First-principles data

CF2/Mo(110), clean surface, non-dissociative adsorption, θ = 0.89 nm⁻² by vdW-DF2 (remark: at best metastable, as a reacted form is lower in r2SCAN+rVV10) → shortest C_ads–Mo_surf bond distance 2.10 Å
cyclo[CH2CHCHCHCHCH] adsorbed on Mo/N-terminated β-Mo2N(001) by rev-vdW-DF2 → smallest bond length between C of the adsorbate and Mo of the surface 2.23 Å, smallest bond length between H of the adsorbate and Mo of the surface 1.99 Å, longest intra-adsorbate C-C bond length 1.52 Å, C–H bond length in the adsorbate 1.15 Å